Simulation summary

[LAK on r2SCAN geometries] amorphous In-Ga oxide (In:Ga = 3:1), In atom (bonded to 5 O; 3.13 Å from the defect) at interstitial H (charge -1; as a hydroxyl; nearest metals In at 2.6 Å, In at 2.7 Å, In at 2.8 Å, In at 2.9 Å and In at 3.1 Å) (remark: such values missed their lab check, which had only other elements; a learned potential made the glass; it may ionize in a larger cell; metals trap two of the electrons, and in HSE06 such forms are almost never as stable as charge +1): ¹¹⁵In NQCC (C_Q) = 71 MHz